DFT results

## (001) surface of β (C2/m) Ga2O3, water chemical potential of -1.0 eV referenced to the isolated H2O molecule at 0 K, most stable termination found
r2SCAN+rVV10 results
remark: this method missed its lab check
γ<sub>surf</sub>: 0.75 J/m²

## the (110) surface of α-PbO2-type (Pbcn) TiO2, with water at a chemical potential of -1.0 eV from a free molecule's energy at 0 K, lowest termination found
r2SCAN+rVV10 results
remark: this method missed its lab check
γ<sub>surf</sub>: 0.86 J/m²